We ran r²SCAN+rVV10 on the reaction O-H* + Hf(NMe2)4 → O-Hf(NMe2)3* + HNMe2 (Hf(NMe2)4 = tetrakis(dimethylamido)hafnium) at a full inhibitor layer of acetic acid (bound by AcOH + OH* → C2H3O2* + H2O; 5.7 per nm²), less one molecule per cell, on Co native oxide surface model: wurtzite CoO(0001), 5.7 OH/nm², all bridging (1.40 nm² surface unit cell) and found that its H–N distance between the reacting atoms in the transition state is 1.33 Å, its Hf–O distance between the reacting atoms in the transition state is 2.13 Å, its O–H distance between the reacting atoms in the transition state is 1.20 Å and its Hf–N distance between the reacting atoms in the transition state is 2.36 Å.